[r²SCAN+rVV10] Ga DB (As_2O back-bonded) near Al₂O₃/GaAs(001) with Ga termination, 0.8 Å into the GaAs from interface 1, the upper cation-terminated (001) face of GaAs against Al2O3, total charge 0, reaction: among the atoms of Ga-H + HF, a step that breaks Ga-H, Al-O, Al-O, O-Al and F-H and forms Ga-O, O-Al, O-Al, Al-F, Al-F, Al-O, Al-O and H-H (remark: one path at one site in one model; the start is hardly a minimum; not checked against measurements): IS energy vs. isolated neutral passivated site + HF(g) = 0.62 eV